First-principles data

AuPO4 in I-4 / HSE06 (remark: doubtful) / harmonic average of the effective mass of holes over crystal directions: 2.687 m_e
PN2F5 in P1, at 1.5 GPa / vdW-DF2 (remark: without LO-TO splitting) / maximum zone-center phonon frequency (no LO-TO splitting): 2208 cm^-1
Pt3Cu2 in R-3m / PET-OMat-S (machine-learned potential) / stiffness matrix element C44: 48.98 GPa / Poisson's ratio (Voigt–Reuss–Hill average): 0.338 / longitudinal wave velocity of the polycrystalline aggregate: 4.240 km s⁻¹ / aggregate shear-wave velocity V_S: 2.097 km s⁻¹ / Θ_D (elastic): 288.9 K
RuB in Immm / HSE06 / N(E) within ~0.2 eV of E_F: 0.220 states/eV per atom / average electron speed at the Fermi level: 8.586 10⁵ m/s